[r2SCAN meta-GGA] AuReTiHf (#129): ρ_calc = 14.70 g cm⁻³, ΔE vs. competing phases = 40 meV per atom, cohesion energy = 5.99 eV atom⁻¹, DOS(E_F) = 0.80 per eV per atom
[r2SCAN meta-GGA] AuGeN (#11): ρ_calc = 10.05 g cm⁻³, cohesion energy = 4.03 eV atom⁻¹, DOS(E_F) = 0.146 per eV per atom